Simulation summary

Al on Si's site next to Si on C's site in 4H-SiC [P63mc] (4H polytype, charge 0, spin 1/2, on the quasi-cubic site of C and the quasi-cubic site of Si, about C3v symmetry, nucleus: C with 3 Si at 1.85 to 1.87 Å and 1 Al at 1.93 Å, 3.14 Å from the atom with the most spin, mean of 3 alike) was studied in DD-PBE0 on HSE06 geometries, where its ¹³C Fermi contact term a equals 20.8 MHz, its anisotropic ¹³C HFC A_aniso (A∥ = A_iso + 2A_aniso) equals 6.08 MHz and its net unpaired spin inside the atomic Voronoi polyhedron equals 0.060 electrons.
Within DD-r2SCAN, a Sc-for-Hf substitution adjacent to a vacancy on the O sublattice (Sc_{Hf}–V_{O}) in monoclinic HfO2 [P21/c, No. 14] (in its lowest form at each charge) (remark: its two charges lie on unlike sites or axes; not checked against measurements) is found to have an acceptor ionization energy (0/−1) of 5.09 eV, a dε(0/-1)/dP, referenced to the VBM of 6 meV/GPa and a shift per unit pressure of the (0/-1) trap depth measured from the conduction band edge, E_C − E_T of 1 meV/GPa.
a •N≡Ga3 dangling bond with an added F, near the interface of SiO2 on polar-face GaN (1.1 Å into the GaN from interface 2, the N face, (000-1), of GaN against SiO2) was studied in hybrid DFT (HSE06) (remark: one site in one model), where its total spin moment in charge state +2 equals 0.00 μB, its shortest bond length of the F atom, to N, charge state +2 equals 1.434 Å and its partial charge of the fluorine atom from intrinsic atomic orbitals, charge state +2 equals -0.19 e.
Si on Hf's site near the interface of HfO2 on Si(001) (3.5 Å into the amorphous HfO2 from interface 1, the upper (001) face of Si against HfO2, at a site bonded to 8 O) was studied in hybrid DFT (HSE06) (remark: one site in one model; shallow levels aren't counted), where its defect charge stable across the Si bandgap equals 0.00 e.
Within transition-state theory with Eckart tunneling on CCSD(T)//ωB97X-D3(BJ), the protonolysis reaction WO(OH)3F(g) + H2O(g) → WO(OH)4(g) + HF(g) (remark: the same calculation in ωB97M-V missed its lab check on rates; its basis overbinds saddles with such heavy atoms, so the barrier is probably too low) is found to have a log10(k_∞/cm³ molecule⁻¹ s⁻¹) at 100 °C of -16.2, a log10(k_∞/cm³ molecule⁻¹ s⁻¹) at 200 °C of -15.6, a log10(k_∞/cm³ molecule⁻¹ s⁻¹) at 300 °C of -15.3 and a log10(k_∞/cm³ molecule⁻¹ s⁻¹) at 400 °C of -15.1.
An O atom (neighbours Ga at 1.89 Å (which has 4 O), Ga at 1.92 Å (5 O), Ga at 2.05 Å (5 O), Ga at 2.07 Å (6 O)) in amorphous InGaZnO4 with a low mass density of 5.53 g cm⁻³ (defect-free, quenched sample 7, 1 eV broadening, energy scale calibrated to ZnO's measured peak) was studied in r2SCAN with a full core hole (remark: not checked against measurements; a learned potential made the glass), where its peak absorption cross section at the oxygen K edge (1st peak out of 2) equals 1.55 Mb and its σ_peak (O K-edge, 2nd of 2 peaks) equals 0.83 Mb.
Vacancy-mediated Ca diffusion in W2C [P-31m, No. 162] (on W's site, paired with a vacancy of W) was studied in DFT (r2SCAN), where its Bader charge of Ca in the lowest-energy configuration equals 1.27 e, its magnetic moment of the calcium atom in the minimum-energy configuration equals 0 μB, its ΔV_rel (ground state) equals -0.5 Å^3, its nearest calcium-carbon separation in the lowest-energy state equals 2.53 Å and its nearest calcium-tungsten separation in the lowest-energy state equals 2.77 Å.
Within PBEsol + non-self-consistent spin-orbit coupling on rescaled r2SCAN geometries, a freestanding [100]-oriented nanowire, 0.64 nm in diameter, of PdSi [Pnma, No. 62] (12 atoms per repeat, as Pd6Si6, 300 K, current along the wire) (remark: not checked against measurements; very sensitive to the Fermi level) is found to have a ballistic electrical conductance for a chemical potential shift of -0.2 eV of 1.87 G₀, a ballistic electrical conductance for a chemical potential shift of -0.1 eV of 1.90 G₀, a ballistic electrical conductance for a chemical potential shift of +0.1 eV of 1.02 G₀ and a ballistic electrical conductance for a chemical potential shift of +0.2 eV of 1.00 G₀.
the protonolysis reaction RhClF5(g) + HCl(g) → RhCl2F4(g) + HF(g) was studied in r2SCAN-D4//ωB97X-D3(BJ) (remark: the same calculation in ωB97M-V missed its lab check on activation energies), where its quartet-path enthalpy barrier at 298 K measured from the separated reactants equals 22.2 kJ/mol.
Within optB88-vdW//rev-vdW-DF2, Rh(Me-amd)(CO)2 adsorbed on Rh(111) precovered with 5.7 NH per nm² (1.57 nm² cell, Me-amd: N,N'-dimethylacetamidinate) (remark: the same calculation in rev-vdW-DF2 missed its lab check on clean surfaces; a ligand is bound by another atom than usual) is found to have a change in adsorption energy relative to the clean surface (positive = weaker binding) of 1.11 eV.
The band of the skeletal bend at Mo bonded to Cl and three O (mixed with the skeletal bend at In bonded to six O; one mode per cell) at the reacting site after the step MoO2Cl2 → MoO2Cl* + Cl* on bare bixbyite In2O3(111) (1.8 nm² cell) was studied in rev-vdW-DF2 (remark: such values missed their lab check in r2SCAN+rVV10; other bonds also changed, which the equation doesn't show; the product may have lower forms), where its ν̃_harm equals 322 cm⁻¹.
Within a collision-limit estimate on ωB97M(2)//PBE0-D3(BJ), the gas-phase reaction GaMe2(CF3) → GaMe(CF3) + Me (remark: not checked against measurements) is found to have an upper-bound log10 k(p→∞) at 200 °C, with k in s⁻¹ of -18.0, an upper-bound log10 k(p→∞) at 300 °C, with k in s⁻¹ of -11.7 and an upper-bound log10 k(p→∞) at 400 °C, with k in s⁻¹ of -7.2.
An O atom (of a hydroxyl; neighbours In at 2.15 Å (which has 6 O), In at 2.16 Å (5 O); H at 0.978 Å; 0.98 Å from the defect) at interstitial H (charge -1; as a hydroxyl; nearest metals In at 2.6 Å, In at 2.7 Å, In at 2.8 Å, Zn at 3.2 Å and In at 3.2 Å) in amorphous In-Ga-Zn oxide (In:Ga:Zn = 4:1:1) was studied in DFT (r2SCAN) (remark: not checked against measurements; a learned potential made the glass; it may ionize in a larger cell; metals trap two of the electrons, and in HSE06 such forms are almost never as stable as charge +1; without the cell's charged background, about 0.2 eV higher per unit of positive charge; with the core hole its sign may differ), where its initial-state O 1s binding energy relative to the average for oxygen in the defect-free film equals 0.64 eV and its defect-induced initial-state shift in the O 1s binding energy of the same atom equals 0.26 eV.
Within r2SCAN+rVV10, the etch step (*Ge)3GeF + HF(g) + NH3(g) → (*Ge)2GeF2 + *GeH + NH3(g) (HF breaking the Ge-Ge back bond, with NH3 as the proton's relay) on Ge(111) with a single hydrogen atom chemisorbed on each first-layer germanium atom (1.25 nm² cell) (remark: its k-points omit Γ, so the gap may be too wide) is found to have an E_HOMO (slab, before reaction, vs. vacuum) of -4.99 eV, a position of the slab's lowest empty level prior to reaction, with the vacuum level set to zero of -3.50 eV, an E_HOMO − E_vac of the slab (after the step, any gaseous product desorbed) of -5.20 eV and a vacuum-aligned lowest unoccupied level of the product slab, free of gaseous products of -3.65 eV.
Within DFT-PBEsol, polar orthorhombic (Pca21) Hf0.5Zr0.5O2 with Al on 6.25% of the cation sites and F on 3.12% of the anion sites (stress-free, one quasi-random Hf15Zr15Al2O62F2 cell, uniform polarization reversal with the polar and spacer layers swapping roles) (remark: the same calculation in r2SCAN+rVV10 missed its lab check; another path to the same state is lower; real films switch at far lower fields) is found to have an intrinsic switching field from the maximum slope of the energy path, forward of 12.7 MV/cm and an intrinsic coercive field from the maximum slope of the switching path, backward of 9.4 MV/cm.
An O atom (in C2H6GaO; bonded to H and Ga, and to Ga of the surface; accepting an H bond from O) of the adsorbed product of the step O-GaEt2* + H2O → O-GaEt(OH)* + C2H6 (earlier: GaEt3 binds at O-H and loses Et as C2H6) on hydroxylated (010) face of beta-Ga2O3 bearing 5.8 terminal and 5.8 bridging OH groups per square nanometer (coverage 0.73 per nm²) was studied in PBEsol ΔSCF on r2SCAN+rVV10 geometries (remark: its lab check passed, but had no case like this; the product may have lower forms), where its O 1s core ionization energy (relative to the vacuum level of the surface with no adsorbate, calibrated using one experimental peak) equals 537.21 eV and its O 1s relative binding energy (substrate line set to zero) equals 1.44 eV.